## CaRuO3 (P6322)
DFT-r2SCAN results
closest Ru–O contact distance: 2.00 Å
closest Ca–O contact distance: 2.37 Å

## rhombohedral BaV(SO₄)₂ (R3̄)
r2SCAN+U results
rms thermal displacement of Ba atoms parallel to c at 298 K: 0.106 Å
r.m.s. amplitude of thermal vibration of Ba transverse to the c-axis at T = 298 K: 0.089 Å
rms thermal displacement of V atoms parallel to c at 298 K: 0.081 Å
r.m.s. amplitude of thermal vibration of V transverse to the c-axis at T = 298 K: 0.075 Å
rms thermal displacement of S atoms parallel to c at 298 K: 0.084 Å
r.m.s. amplitude of thermal vibration of S transverse to the c-axis at T = 298 K: 0.074 Å